{"compound": "low-density non-crystalline InGaZnO₄ (mass density 4.75 g/cm³)", "system": "O atom (of a hydroxyl; neighbours In at 2.06 Å (which has 4 O), In at 2.30 Å (5 O); H at 0.968 Å; 0.97 Å from the defect) at interstitial H (charge +1; as a hydroxyl; nearest metals In at 2.6 Å, In at 2.6 Å, Zn at 3.7 Å, Zn at 3.7 Å and Zn at 3.8 Å)", "method": "r2SCAN", "remark": "not checked against measurements; a learned potential made the glass; without the cell's charged background, about 0.2 eV higher per unit of positive charge; with the core hole its sign may differ", "initial-state oxygen 1s core-electron binding energy minus its mean value in the film without defects [eV]": 0.73, "defect-induced initial-state shift in the O 1s binding energy of the same atom [eV]": 0.74}